DFT results

r2SCAN+rVV10 on r2SCAN geometries gives an extra Ir atom in amorphous silicon oxycarbide with 9% C and no H (charge 0, mean over cells) (remark: not checked against measurements; the glass is a bond-switching model) a migration energy barrier to a distance of 10 Å, referenced to the lowest site of 2.54 eV.